DFT results

crystal & space group & case & method & electron affinity [eV] \\
\hline
CuGaTeS(110) & I2$_{1}$2$_{1}$2$_{1}$ & outermost layer CuGaS$_{2}$, subsurface CuGaTe$_{2}$, from the bulk band edges & HSE & 4.2 \\
(010)-oriented Ba1 Ni1 O2 surface & Cmcm & top layer Ba, then 2 O, from the bulk band edges & HSE & 0.2 \\
SrTi$_{4}$O$_{8}$(011) & P-1 & outermost layer half a plane of O, subsurface half a plane of O and Ti, from the bulk band edges & HSE & 4.1 \\
CaMgB14 & Imma & (010) surface, ending in CaMg over B, from the bulk band edges & r²SCAN & 2.4 \\
Sr4BiPO & I4mm & (100) surface, ending in Sr4BiPO over Sr4BiPO, from the bulk band edges & HSE & 1.9 \\
Cu2CdGeSeS3 & Cm & (010) surface, ending in half a plane of CuS over CdGeSeS, from the bulk band edges & r²SCAN & 5.1 \\
K4Ti3S14 & C2/c & (11-1) surface, ending in K over S, from the bulk band edges & HSE & 2.1 \\
Mn(SO4)2 & C2/m & (100) surface, ending in O over S, O and 2 O, from the bulk band edges & HSE & 7.5 \\
Zn$_{4}$B$_{6}$O$_{12}$Te(100) & I-43m & outermost layer half a plane of B, subsurface 2 Zn, from the bulk band edges & HSE & 2.3 \\
ordered Cd$_{0.5}$Zn$_{0.5}$Se$_{0.5}$S$_{0.5}$(10-12) & P3m1 & outermost layer half a plane of Cd, subsurface S, from the bulk band edges & r²SCAN & 4.7 \\
Sc$_{2}$GeO$_{5}$(001) & C2/c & outermost layer GeO, subsurface Sc, from the bulk band edges & r²SCAN & 1.6 \\
NaFeMo$_{2}$O$_{8}$(100) & C2/c & outermost layer O, subsurface MoO and O, from the bulk band edges & HSE & 6.7 \\